Simulation summary

- (010) Ta3B4 surface [Immm], 6.5 Å film: GGA-PBE near-Fermi-level density of states (DOS, window half-width ≈ 0.2 eV) 0.510 states/eV per atom
- TiSi2, film, in (001) orientation,, about 9 Å thick, with Hf for the outermost Ti: GGA-PBE near-Fermi-level density of states (DOS, window half-width ≈ 0.2 eV) 0.586 states/eV per atom
- FeNi2 [Pmmm], (110) surface, 4.0 Å film: GGA-PBEsol near-Fermi-level density of states (DOS, window half-width ≈ 0.2 eV) 1.113 states/eV per atom, spin polarisation near the Fermi level -64.56 %, largest atomic spin magnetic moment 2.804 μB
- (001) NbTa2Ge6 surface [C222], 6.8 Å film: r²SCAN near-Fermi-level density of states (DOS, window half-width ≈ 0.2 eV) 0.908 states/eV per atom